1. CoAuAl3 (P3m1), neutral Al vacancy (11-fold site), 30-atom cell: DFT-PBEsol N(E) within ~0.4 eV of EF 0.372 states/eV per atom
2. hcp Re (P63/mmc): DFT-r2SCAN N(E) within ~0.4 eV of EF 0.790 states/eV per atom
3. LaIrSi3 (#107), neutral vacancy on the lanthanum sublattice (VLa), calculated in a cell of 25 atoms: BLYP N(E) within ~0.4 eV of EF 0.338 states/eV per atom
4. Ti (#191): DFT (LDA) N(E) within ~0.4 eV of EF 1.111 states/eV per atom
5. In2CO (#160): DFT-r2SCAN N(E) within ~0.4 eV of EF 0.160 states/eV per atom
6. Na4Pd3AuPb4 (#21): DFT-PBEsol N(E) within ~0.4 eV of EF 0.359 states/eV per atom, mixing energy relative to NaAuPb and NaPdPb in the Fmmm structure -5.565 meV per atom
7. Pt2SSe3 (#6), chromium replacing platinum (CrPt) (next to 2 S and 4 Se), substitution level 1/8: DFT (LDA) N(E) within ~0.4 eV of EF 0.228 states/eV per atom, spin polarisation near the Fermi level 9.65 %, net spin magnetization integrated over the cell 2.815 μ_B, max. atomic spin moment ms 2.890 μ_B
8. Pd2Pt2GeSi3 (Pm), neutral Pt vacancy (next to 2 Ge, 4 Pd and 4 Si), 32-atom cell: DFT-r2SCAN N(E) within ~0.4 eV of EF 0.263 states/eV per atom
9. CsO2 (I4/mmm), neutral C interstitial, under -2% of biaxial strain in the (001) plane, 24-atom cell: DFT (LDA) N(E) within ~0.4 eV of EF 0.792 states/eV per atom
10. Mo3B2 (P4/mbm), neutral H interstitial, 30-atom cell: DFT-PBE N(E) within ~0.4 eV of EF 0.528 states/eV per atom
11. rock-salt CdTe (Fm-3m): PBEsol+D3 (remark: doubtful) N(E) within ~0.4 eV of EF 0.366 states/eV per atom
12. HfZrCrN3 (P3m1): DFT-PBE N(E) within ~0.4 eV of EF 0.302 states/eV per atom, max. atomic spin moment ms 1.866 μ_B